DFT results

- ZrPbO4 [P2/c], temperature: 900, bands: hse06, carriers: electrons, doping: 19: AMSET without the carriers' screening of phonons (r²SCAN's bands fitted to HSE06's, with spin-orbit coupling) n-type Seebeck coefficient S (10¹⁹ cm⁻³, 900 K, AMSET) -421 μV K⁻¹, (S²σ)_max (n-type, T = 900 K, AMSET) 5.6 μW/(cm K²), AMSET-calculated best-axis power factor (PF) at 900 K, maximized over electron concentration 7.8 μW/(cm K²), ratio of the maximum n-type power factor along the best axis to the worst-axis power factor at the same carrier concentration (AMSET, 900 K) 3.9, maximum figure of merit zT under electron doping at 900 K using an assumed lattice thermal conductivity 0.37
- BeHg2Te3 [Cc]: AMSET without the carriers' screening of phonons (r²SCAN's bands fitted to HSE06's, with spin-orbit coupling) n-type Seebeck coefficient S (10¹⁹ cm⁻³, 900 K, AMSET) -179 μV K⁻¹, intrinsic electron–polar-phonon scattering rate at 900 K 88.1 per ps, polar optical phonon (POP) fraction of intrinsic electron scattering at 900 K 95 %
- stannite CuZn2GaSe4 [I-42m]: AMSET without the carriers' screening of phonons (r²SCAN's bands fitted to HSE06's, with spin-orbit coupling) n-type Seebeck coefficient S (10¹⁹ cm⁻³, 900 K, AMSET) -193 μV K⁻¹, intrinsic electron–polar-phonon scattering rate at 900 K 78.5 per ps, polar optical phonon (POP) fraction of intrinsic electron scattering at 900 K 93 %, electrical conductivity at an electron concentration of 10¹⁹ cm⁻³ and 900 K (AMSET) 164 S/cm
- Ag2MgGeS4 [Pc], temperature: 900, bands: hse06, carriers: electrons, doping: 19: AMSET without the carriers' screening of phonons (r²SCAN's bands fitted to HSE06's, with spin-orbit coupling) n-type Seebeck coefficient S (10¹⁹ cm⁻³, 900 K, AMSET) -257 μV K⁻¹, (S²σ)_max (n-type, T = 900 K, AMSET) 4.3 μW/(cm K²), AMSET-calculated best-axis power factor (PF) at 900 K, maximized over electron concentration 4.6 μW/(cm K²), ratio of the maximum n-type power factor along the best axis to the worst-axis power factor at the same carrier concentration (AMSET, 900 K) 1.2, maximum figure of merit zT under electron doping at 900 K using an assumed lattice thermal conductivity 0.32
- SnMg2GeN4 [Pc], temperature: 900, bands: hse06, carriers: electrons, doping: 19: AMSET without the carriers' screening of phonons (r²SCAN's bands fitted to HSE06's, with spin-orbit coupling) n-type Seebeck coefficient S (10¹⁹ cm⁻³, 900 K, AMSET) -240 μV K⁻¹, (S²σ)_max (n-type, T = 900 K, AMSET) 4.6 μW/(cm K²), AMSET-calculated best-axis power factor (PF) at 900 K, maximized over electron concentration 4.7 μW/(cm K²), ratio of the maximum n-type power factor along the best axis to the worst-axis power factor at the same carrier concentration (AMSET, 900 K) 1.0, maximum figure of merit zT under electron doping at 900 K using an assumed lattice thermal conductivity 0.31
- ordered ZnTe0.5Se0.5 [I-42d]: AMSET without the carriers' screening of phonons (r²SCAN's bands fitted to HSE06's, with spin-orbit coupling) n-type Seebeck coefficient S (10¹⁹ cm⁻³, 900 K, AMSET) -189 μV K⁻¹, intrinsic electron–polar-phonon scattering rate at 900 K 92.6 per ps, polar optical phonon (POP) fraction of intrinsic electron scattering at 900 K 93 %, electrical conductivity at an electron concentration of 10¹⁹ cm⁻³ and 900 K (AMSET) 149 S/cm
- SnBeCu2Te4 [I-4]: AMSET without the carriers' screening of phonons (r²SCAN's bands fitted to HSE06's, with spin-orbit coupling) n-type Seebeck coefficient S (10¹⁹ cm⁻³, 900 K, AMSET) -345 μV K⁻¹, intrinsic electron–polar-phonon scattering rate at 900 K 35.1 per ps, polar optical phonon (POP) fraction of intrinsic electron scattering at 900 K 77 %
- ordered AlSb0.75As0.25 [P-43m]: AMSET without the carriers' screening of phonons (r²SCAN's bands fitted to HSE06's, with spin-orbit coupling) n-type Seebeck coefficient S (10¹⁹ cm⁻³, 900 K, AMSET) -305 μV K⁻¹, intrinsic electron–polar-phonon scattering rate at 900 K 34.8 per ps
- chalcopyrite magnesium germanium arsenide: AMSET without the carriers' screening of phonons (r²SCAN's bands fitted to HSE06's, with spin-orbit coupling) n-type Seebeck coefficient S (10¹⁹ cm⁻³, 900 K, AMSET) -359 μV K⁻¹, intrinsic electron–polar-phonon scattering rate at 900 K 47.3 per ps
- antifluorite magnesium germanide: AMSET without the carriers' screening of phonons (r²SCAN's bands fitted to HSE06's, with spin-orbit coupling) n-type Seebeck coefficient S (10¹⁹ cm⁻³, 900 K, AMSET) -273 μV K⁻¹, intrinsic electron–polar-phonon scattering rate at 900 K 83.4 per ps, polar optical phonon (POP) fraction of intrinsic electron scattering at 900 K 88 %
- YVO4 (yttrium orthovanadate) [I41/amd], temperature: 900, bands: hse06, carriers: electrons, doping: 19: AMSET without the carriers' screening of phonons (r²SCAN's bands fitted to HSE06's, with spin-orbit coupling) n-type Seebeck coefficient S (10¹⁹ cm⁻³, 900 K, AMSET) -437 μV K⁻¹, (S²σ)_max (n-type, T = 900 K, AMSET) 2.4 μW/(cm K²), AMSET-calculated best-axis power factor (PF) at 900 K, maximized over electron concentration 2.8 μW/(cm K²), ratio of the maximum n-type power factor along the best axis to the worst-axis power factor at the same carrier concentration (AMSET, 900 K) 1.3, maximum figure of merit zT under electron doping at 900 K using an assumed lattice thermal conductivity 0.18
- UNa2TeO7 [Imma], temperature: 900, bands: hse06, carriers: electrons, doping: 19: AMSET without the carriers' screening of phonons (r²SCAN's bands fitted to HSE06's, with spin-orbit coupling) n-type Seebeck coefficient S (10¹⁹ cm⁻³, 900 K, AMSET) -499 μV K⁻¹, (S²σ)_max (n-type, T = 900 K, AMSET) 0.6 μW/(cm K²), AMSET-calculated best-axis power factor (PF) at 900 K, maximized over electron concentration 1.1 μW/(cm K²), ratio of the maximum n-type power factor along the best axis to the worst-axis power factor at the same carrier concentration (AMSET, 900 K) 4.3, maximum figure of merit zT under electron doping at 900 K using an assumed lattice thermal conductivity 0.05
- ordered Ga0.5Al0.5Sb [R3m]: AMSET without the carriers' screening of phonons (r²SCAN's bands fitted to HSE06's, with spin-orbit coupling) n-type Seebeck coefficient S (10¹⁹ cm⁻³, 900 K, AMSET) -231 μV K⁻¹, intrinsic electron–polar-phonon scattering rate at 900 K 13.6 per ps, polar optical phonon (POP) fraction of intrinsic electron scattering at 900 K 74 %, electrical conductivity at an electron concentration of 10¹⁹ cm⁻³ and 900 K (AMSET) 516 S/cm
- tetradymite (Bi2Te2S) [R-3m]: AMSET without the carriers' screening of phonons (r²SCAN's bands fitted to HSE06's, with spin-orbit coupling) n-type Seebeck coefficient S (10¹⁹ cm⁻³, 900 K, AMSET) -137 μV K⁻¹, intrinsic electron–polar-phonon scattering rate at 900 K 115.4 per ps, polar optical phonon (POP) fraction of intrinsic electron scattering at 900 K 90 %, electrical conductivity at an electron concentration of 10¹⁹ cm⁻³ and 900 K (AMSET) 186 S/cm
- CdI2-type hafnium disulfide: AMSET without the carriers' screening of phonons (r²SCAN's bands fitted to HSE06's, with spin-orbit coupling) n-type Seebeck coefficient S (10¹⁹ cm⁻³, 900 K, AMSET) -556 μV K⁻¹, AMSET electron mobility along the second-best axis at 900 K 9 cm²/Vs, intrinsic electron–polar-phonon scattering rate at 900 K 412.3 per ps, polar optical phonon (POP) fraction of intrinsic electron scattering at 900 K 93 %, ratio of the maximum n-type power factor along the best axis to the worst-axis power factor at the same carrier concentration (AMSET, 900 K) 55.8, AMSET-calculated best-axis power factor (PF) at 900 K, maximized over electron concentration 41.5 μW/(cm K²)
- CdCu2Cl4 [I-42m], temperature: 900, bands: hse06, carriers: electrons, doping: 19: AMSET without the carriers' screening of phonons (r²SCAN's bands fitted to HSE06's, with spin-orbit coupling) n-type Seebeck coefficient S (10¹⁹ cm⁻³, 900 K, AMSET) -327 μV K⁻¹, (S²σ)_max (n-type, T = 900 K, AMSET) 2.4 μW/(cm K²), AMSET-calculated best-axis power factor (PF) at 900 K, maximized over electron concentration 2.5 μW/(cm K²), ratio of the maximum n-type power factor along the best axis to the worst-axis power factor at the same carrier concentration (AMSET, 900 K) 1.1, maximum figure of merit zT under electron doping at 900 K using an assumed lattice thermal conductivity 0.18
- Mo2SbAs3O12 [Pm], temperature: 900, bands: hse06, carriers: electrons, doping: 19: AMSET without the carriers' screening of phonons (r²SCAN's bands fitted to HSE06's, without spin-orbit coupling) n-type Seebeck coefficient S (10¹⁹ cm⁻³, 900 K, AMSET) -501 μV K⁻¹, (S²σ)_max (n-type, T = 900 K, AMSET) 2.6 μW/(cm K²), AMSET-calculated best-axis power factor (PF) at 900 K, maximized over electron concentration 4.5 μW/(cm K²), ratio of the maximum n-type power factor along the best axis to the worst-axis power factor at the same carrier concentration (AMSET, 900 K) 158.0, maximum figure of merit zT under electron doping at 900 K using an assumed lattice thermal conductivity 0.21
- Zn2Hg2Te3Se [C2]: AMSET without the carriers' screening of phonons (r²SCAN's bands fitted to HSE06's, with spin-orbit coupling) n-type Seebeck coefficient S (10¹⁹ cm⁻³, 900 K, AMSET) -141 μV K⁻¹, intrinsic electron–polar-phonon scattering rate at 900 K 88.2 per ps, polar optical phonon (POP) fraction of intrinsic electron scattering at 900 K 95 %